Al2PAs (P3m1, trigonal), uniaxial [0001] strain of +2%
functional: DFT-LDA
lowest zone-centre optic mode frequency (negative when imaginary): 50.70 cm-1
orientationally averaged electronic relative permittivity ε_r,∞: 8.923